- Zn₂HgRb₂GeTe₆ [#15]: r²SCAN+rVV10 volume 34.9 Å³ per atom
- Nb₂Ti₃FeO₁₂ [#53]: r²SCAN+U largest atomic moment 3.44 μB, magnetisation 0.00 T, lead of parallel spins over the best other order -4 meV per magnetic atom
- ScCo4Cd [F-43m], (311) surface: r2SCAN surface energy 1.94 J/m²
- Pd₂NiCu₃O₆ [#98]: r2SCAN energy of formation -0.78 eV per atom
- sodium bismuth sulfide [#166]: r2SCAN (remark: without LO-TO splitting) top optical phonon 257 cm⁻¹
- SnPtRuZrHfTe [#25], (101) facet: r2SCAN (remark: may be polar) surface energy 1.55 J/m²
- Bi₂SiTeO₈ [#2]: r²SCAN+rVV10 net moment 0.00 μB per atom
- ordered Mg₀.₅Cd₀.₅Sb₂ [#22], temperature: 900, bands: hse06, carriers: electrons, doping: 19: perturbation theory (r²SCAN) electronic permittivity, as AMSET was given it 15.6
- CaN₄ [#62]: PBEsol density 2.63 g/cm³, energy above competing phases 81 meV/atom, states at Fermi level 0.56 per eV per atom
- Ca₂Fe₃SbP₆O₂₄ [#146], (10-14) facet: r²SCAN+U surface energy 0.78 J/m²
- Bi₂SnPbIn₂ [#187]: r2SCAN shear modulus 19 GPa, Young's modulus 50 GPa
- NdSr₃F₉ [#99]: HSE06 (remark: 4f levels left out) calculated band gap 7.41 eV
- Li₂Na₄GeSbS₂ [#6]: vdW-DF3-opt2 volume 21.9 Å³ per atom
- Sn₁₁As₄ [#216], temperature: 300: Boltzmann equation in r²SCAN+rVV10 (remark: without scattering by electrons) mean lattice thermal conductivity in r2SCAN with dispersion forces at 300 K 7.9 W/(m K), lattice thermal conductivity in its worst direction at 300 K by the Boltzmann equation in r2SCAN 7.93 W/(m K), ratio of the best direction's lattice thermal conductivity to the worst's at 300 K by the Boltzmann equation in r2SCAN 1.00
- ordered Ga₀.₅Al₀.₅N [#31]: r²SCAN+rVV10 energy of formation -1.19 eV per atom
- Al₂LiPS₂ [#119]: r2SCAN electronic permittivity by r2SCAN 4.87